Computed values

When CrFe2Pt9 intermetallic in P4/mmm is calculated with PBEsol, the magnetic moment per atom is 1.0 μB per atom.